DFT results

| Crystal | Symmetry | Functional | Result |
|---|---|---|---|
| Ta4SrS8 | #2 | r2SCAN+rVV10 | stiffness matrix element C24 0.0 GPa; stiffness matrix element C25 -0.6 GPa; stiffness matrix element C26 0.0 GPa; stiffness matrix element C34 0.0 GPa; stiffness matrix element C35 0.5 GPa; stiffness matrix element C36 0.0 GPa |
| ZnTaNbO6 | P-31c | HSE06 | calculated energy gap 4.49 eV |
| CuCrN4H12O4 | #15 | r2SCAN+U+rVV10 | volume per atom 8.2 A^3/atom |
| chalcopyrite SnBeAs2 | - | r2SCAN | electron DOS mass mde 0.65 m0; conduction band effective density of states Nc at room temperature 1.3e+19 cm^-3; CB1–CB2 separation 0.05 eV; hole effective mass mh* 0.32 m0; DOS effective mass m*_DOS (holes) 0.77 m0; NV (300 K) 1.7e+19 cm^-3 |
| AlPdNi4As | #123 | r2SCAN | colour parameter L* 83; CIELAB a* 2; b* value 5; C* (CIELAB color) 5 |
| Ca2MnAlS5 | Cmc21 | r2SCAN | hull distance 69 meV/atom; atomisation energy per atom 4.51 eV/atom; mass density 2.86 g/cm³ |
| FeCo5Ge3 | P63/mcm | r2SCAN | volume per atom 11.6 A^3/atom |
| NpTb2N4 | #55 | r2SCAN | ΔHf -1.75 eV/atom |
| AlPd14Mg | #123 | r2SCAN | number of 4d electrons per palladium atom in filled states 9.3; mean energy of the filled palladium 4d states measured from the Fermi level -2.58 eV; number of 3p electrons per aluminum atom in filled states 2.0; mean energy of the filled aluminum 3p states measured from the Fermi level -3.91 eV |
| Y5Pt2Sb | I4/mcm | r2SCAN | stiffness matrix element C11 106 GPa; stiffness matrix element C12 55.3 GPa; stiffness matrix element C13 65.4 GPa; stiffness matrix element C33 81.9 GPa; stiffness matrix element C44 40.3 GPa; stiffness matrix element C66 31.0 GPa |
| Ni2Zr3Hf | #42 | r2SCAN | energy width ΔE of the hyperbolic window 0.00 eV; interband ε2 averaged over 800–2500 nm 65 |
| Zn4Sr3Ge4 | #71 | r2SCAN | Sr-4d N(EF) per eV per Sr atom 0.19; Zn-3d N(EF) per eV per Zn atom 0.006; Ge-4s N(EF) per eV per Ge atom 0.023; Ge-4p N(EF) per eV per Ge atom 0.22 |
| Rh2Sr8P | #12 | r2SCAN | rhodium electric field gradient (Vzz) -2.05 ×10²¹ V/m²; rhodium electric field gradient (EFG) asymmetry parameter 0.26; phosphorus electric field gradient (Vzz) 2.66 ×10²¹ V/m²; phosphorus electric field gradient (EFG) asymmetry parameter 0.09 |
| Hf2CaTeO8 | #65 | r2SCAN + SOC | valence-band spin splitting 0.00 meV; valence-band spin-splitting coefficient α 0.00 eV Å; conduction band spin-splitting energy 0.00 meV; spin-splitting strength α in the conduction band 0.00 eV Å |
| Mg2MnAl3 | Cmcm | r2SCAN | DOS(EF) 0.30 per eV per atom |
| CuAuSbTe | R-3m | r2SCAN | colour parameter L* 85; CIELAB a* -5; b* value 14; C* (CIELAB color) 14 |